adlayer of Cp on Si-terminated TiSi(210) (axes b < c < a), A = 1.95 nm²
functional: optB88-vdW//rev-vdW-DF2
remark: not checked against measurements; a forced packing, past saturation
mean formation energy per adsorbate at 4.6 per nm², against CH₄(g) and H₂(g): 5.59 eV

a-GaZnO (Ga:Zn = 1:1), Zn atom (neighbours O at 1.90, 1.92 and 2.00 Å; nearest metal Ga at 2.63 Å; 4.88 Å from the defect) at an O vacancy holding one H (charge 0; as H on metal; the missing O was bonded to 1 Ga and 2 Zn; nearest metals Zn at 1.5 Å, Zn at 2.1 Å, Ga at 2.7 Å, Ga at 3.0 Å and Ga at 3.4 Å)
functional: LAK on r²SCAN geometries
remark: a learned potential made the glass; this form is never the stable one in HSE06
l = 0 component of the spin population in the atom's PAW augmentation sphere: 0.038 electrons
np↑ − np↓ within the atomic PAW sphere: 0.054 electrons
net spin of d character in the atom's projector augmented-wave sphere: 0.021 electrons

fluorine interstitial at the coincident-site interface joining the tetragonal polymorph of WSi₂(110) to the N-terminated TiN(111) face, one impurity atom per 0.71 nm², near-coincidence match of 4:9 surface cells, in-plane rotation 0.2°, misfit accommodated by straining TiN 1.2% and 0.4%
functional: GGA-PBEsol
remark: the same calculation in r2SCAN missed its lab check; an idealized interface, with no sites tried inside the TiN
Δ(2γ_int) per solute atom in the Rice-Wang model, solute on the WSi₂ fracture surface (negative = embrittling): -1.77 eV

Al₃Ni₂ (P3̄m1, trigonal), Al monovacancy (V_Al)
functional: GGA-PBEsol
remark: the same calculation in r2SCAN missed its lab check on diffusion in compounds
Em in the basal plane: 0.65 eV
activation energy for diffusion in the basal plane (formation + migration), stoichiometric crystal at 300 °C: 3.53 eV
diffusion barrier within the basal plane with the lowest metastable state along the pathway as the energy zero: 0.54 eV
migration energy Em (∥ c): 1.00 eV
activation enthalpy for diffusion parallel to c, ΔHf + ΔHm, at stoichiometry and 300 °C: 3.89 eV

zinc blende aluminum monophosphide, Sn-on-Al substitution (Sn_Al), +1 charge state, excluding phonon scattering by free carriers
functional: PBEsol (partly with r²SCAN force constants) + T-matrix and Boltzmann transport
remark: the same calculation in r2SCAN missed its lab check on dopants that give free carriers; the defect's scattering is probably a little low
number density of defects degrading the 300 K lattice thermal conductivity by 10%: 2.8e+18 cm^-3
number density of defects degrading the 300 K lattice thermal conductivity by 50%: 8.4e+19 cm^-3

isolated Kr⁰–Re⁰ atom pair, lowest-energy electronic solution found, head-on encounter, energy as ECM
functional: scalar-relativistic Hartree-Fock
remark: not checked against measurements; lacks spin-orbit coupling, which matters here
minimum approach distance at an energy of 1 eV: 2.761 Å
minimum approach distance at an energy of 3 eV: 2.262 Å
minimum approach distance at an energy of 10 eV: 1.842 Å
minimum approach distance at an energy of 30 eV: 1.522 Å
minimum approach distance at an energy of 100 eV: 1.201 Å

RhMg₂ (I4/mmm, tetragonal), no grain boundaries, completely diffuse surface scattering, orientation average
functional: r²SCAN+SOC + a Boltzmann size-effect model
remark: not checked against measurements; its bulk resistivity comes from a calculation that missed its lab check
295 K resistivity of a square nanowire, 5 nm × 5 nm cross-section: 32.2 μΩ cm
295 K resistivity of a square nanowire, 10 nm × 10 nm cross-section: 19.3 μΩ cm
295 K resistivity of a square nanowire, 20 nm × 20 nm cross-section: 12.7 μΩ cm
295 K resistivity of a square nanowire, 50 nm × 50 nm cross-section: 8.71 μΩ cm

gaseous bis(trimethylsilyl)selenium (Se(SiMe3)2), Se atom (bonded to 2 Si), gas phase, single molecule
functional: PBEsol ΔSCF on r²SCAN+rVV10 geometries
remark: its lab check passed, but lacked some of these elements
Se 3d5/2 binding energy shift relative to Se bonded to 2 H in gas-phase H₂Se: -2.53 eV

free-standing ZrO₂ slab (parent phase: tetragonal P42/nmc, orientation: (110), cation layers: 6), indexed using lattice constants 3.6 × 3.6 × 5.2 Å, uncoated, variable-cell relaxation in plane, as-cut area basis
functional: r²SCAN+rVV10
remark: not checked against measurements
lower principal in-plane strain from the bulk's lattice (positive if tensile): -2.32 %
higher principal in-plane strain from the bulk's lattice (positive if tensile): -0.79 %
energy gained by relaxing the in-plane lattice: 25.5 meV per cation

initially bare NiSi(010) surface (Pnma, shortest axis b) at an adsorbed H coverage of 0.9 nm⁻², reaction 1/2 H2(g) → H(surface), cell area 1.13 nm²
functional: r²SCAN+rVV10
remark: not checked against measurements; the starting surface has a lower form
mean energy of reaction for building up this coverage from zero: -0.67 eV

gaseous ZnMe(NEtMe)
functional: PBE0-D3(BJ)
Zn-C internuclear separation (center-ligand): 1.911 Å
Zn-N internuclear separation (center-ligand): 1.811 Å
partial charge on the central Zn from IAO population analysis: 1.25 e
q_Bader(Zn), central atom: 0.92 e

Ru₂LaSi₂ (I4/mmm, tetragonal), r2SCAN-relaxed structure
functional: HSE
a-axis ρ₀λ figure of merit in the constant-mean-free-path approximation: 26.3 ×10⁻¹⁶ Ω m²
ρ₀λ product along c (constant mean free path approximation): 10.6 ×10⁻¹⁶ Ω m²
resistivity times electron mean free path (same λ for all states, from the directional mean of the conductivity): 17.6 ×10⁻¹⁶ Ω m²

AlI₃* on Mo(111)
functional: detailed balance with unit sticking on rev-vdW-DF2
remark: this method missed its lab check on binding energies
log10 of the rate constant for desorption in s⁻¹ at 200 °C: -31.3
log10 of the rate constant for desorption in s⁻¹ at 300 °C: -22.9
log10 of the rate constant for desorption in s⁻¹ at 400 °C: -17.0

the reaction acac* + HCOOH* → Hacac* + HCOO* on Ru(0001), Hacac: acetylacetone (enol), acac: acetylacetonate
functional: rev-vdW-DF2
length of the breaking O-H bond in the transition state: 1.15 Å
forming O-H bond distance at the TS: 1.32 Å
ν_imag of the transition state (magnitude, slab frozen): 573 1/cm
net Bader charge on the adsorbate in the activated complex: -0.91 e
zero-point energy correction to the forward activation energy: -0.15 eV

gaseous Si(OEt)2, name: diethoxosilicon
functional: ωB97X-D3(BJ)
minimum center–ligand bond length r(Si–O): 1.637 Å
longest Si–O distance from the central atom to a ligand: 1.659 Å
O–Si–O angle: 101 °

MoN(CO) bound to the (001) face of β-Mo₂N terminated by both molybdenum and nitrogen
functional: rev-vdW-DF2
shortest bond from adsorbate Mo to surface Mo: 2.72 Å
closest C(ads)–Mo(surf) contact: 1.92 Å
closest N(ads)–Mo(surf) contact: 1.97 Å
adsorbate Mo–C bond length: 2.34 Å
adsorbate Mo–O bond length: 2.27 Å
adsorbate C–O bond length: 1.22 Å

Li2AuIn (F-43m), (110) top surface, current along [1-10], single crystal with fully diffuse surfaces
functional: r²SCAN + a Boltzmann size-effect model
remark: not checked against measurements; its bulk resistivity comes from a calculation that missed its lab check
295 K resistivity of a square nanowire, 5 nm × 5 nm cross-section: 28.8 μΩ cm
295 K resistivity of a square nanowire, 10 nm × 10 nm cross-section: 18.5 μΩ cm
295 K resistivity of a square nanowire, 20 nm × 20 nm cross-section: 13.4 μΩ cm

InF3(01-12), ligand transfer F* + Hhfac → hfac* + HF, which hands hfac to a top In atom (originally bonded to 6 F), 1.17 nm² cell
functional: HSE06-D3(BJ)//r²SCAN+rVV10
remark: r2SCAN+rVV10 missed its lab check on barriers
activation energy from the adsorbed state: 0.58 eV
TS energy relative to separated reactants: -0.22 eV
energy barrier of the back reaction from the adsorbed products: 0.30 eV

a stack of α-In2Se3 (fourfold side down), α-In2Se3 (fourfold side down) and α-In2Se3 (fourfold side up) (bottom to top) in AbBcA CbBaC AcBbA stacking, sites lettered from the bottom, anions in capitals
functional: rev-vdW-DF2
remark: not checked against measurements; rough, as the gap is nearly or fully closed
electrostatic potential offset of layer 2 relative to layer 1 (averaged over each layer's atoms, layers labelled from the bottom): -810.2 mV
electrostatic potential offset of layer 3 relative to layer 2 (averaged over each layer's atoms, layers labelled from the bottom): 82.2 mV

near-interfacial V_O in an amorphous HfO₂/SiO₂ bilayer, both layers amorphous, 2.7 Å into the amorphous HfO₂ from interface 1, site bonded to 3 Hf, EF at the VBM of amorphous HfO₂, vs. O₂ molecules
functional: r²SCAN
remark: one site in one model; not converged with the cell's size; not checked against measurements
E_f (q = +1): 3.18 eV

a-SiO₂ (4.1 OH/nm²), reaction [C6H6N]* + MoO2Cl2 → Cl* + [C6H6N]MoO2Cl at a full inhibitor layer of aniline (bound by aniline + OH* → C6H6N* + H2O; 3.4 per nm²), less one molecule per cell,, supercell area of 1.45 nm²
functional: r²SCAN+rVV10
remark: one patch of a glass that a learned potential made; the slab has a lower form
Mo–N distance between the reacting atoms in the transition state: 2.04 Å
Cl–Si distance between the reacting atoms in the transition state: 2.14 Å
Mo–Cl distance between the reacting atoms in the transition state: 2.96 Å
N–Si distance between the reacting atoms in the transition state: 2.58 Å

Cl atom transfer from adsorbed AlBr₂Cl to the Al-terminated Al₃Ta(110) surface, leaving AlBr₂*
functional: optB88-vdW//rev-vdW-DF2
remark: the same calculation in rev-vdW-DF2 missed its lab check; no saddle was found on the path; the top lies below the separated reactants or products
E_max(proposed path) − E(adsorbed reactant): 0.34 eV
barrier along the proposed path, relative to the gas-phase reactant: -2.04 eV

one Au atom on free-standing pristine monolayer h-BN, at 4% biaxial tension
functional: r²SCAN+rVV10
remark: not checked against measurements
through-sheet diffusion barrier from where the atom lands: 7.02 eV

first intermediate in the aqueous cleavage of the Ge-Ge bond of Ge(GeH3)2F-GeH3 (a cluster model of germanium) by F⁻, 3 further explicit waters, etchant at 1 mol/L, associative path; at this point: adduct
functional: ωB97M-V/SMD//B3LYP-D4
Ge–Ge(leaving group) Wiberg bond index: 0.96
q_IAO(central Ge): 0.51 e
IAO charge q(Ge) of the leaving atom: 0.28 e